First-principles data

TM predicts that SrCO3 (Ama2) has an average electron effective mass of 0.67 m_e.